compound, symmetry, functional, result
Ag3Zr2, No. 129, DFT-PBEsol, density of states N(E) averaged over approximately EF ± 0.2 eV 0.630 states/eV per atom; Voigt–Reuss–Hill shear modulus 42.11 GPa; VRH Young's modulus 113.7 GPa; elastic stiffness c11 145.7 GPa; elastic stiffness c12 127.2 GPa; elastic stiffness c13 101.7 GPa
AlB4N5, No. 82, DFT-PBEsol, elastic stiffness c13 198.8 GPa; elastic stiffness c33 615.7 GPa; elastic stiffness c44 328.9 GPa; Poisson's ratio (Hill) 0.182; Vickers hardness predicted by an empirical model 40.56 GPa; polycrystalline P-wave velocity 14.08 km s⁻¹
WHfO4, Imm2, DFT-PBEsol, density ρ 6.018 g/cm^3; average nearest-neighbor distance ⟨dNN⟩ 1.926 Å; unit cell dimension a 3.958 Å; cell length b 6.432 Å; c 9.242 Å; Hf-site bond length averaged over the 5 nearest neighbours 2.020 Å
PbMnO3, No. 148, PET-OMat-S (machine-learned potential), frequency of the lowest Γ-point optical mode (negative values denote imaginary frequencies) 81.33 cm⁻¹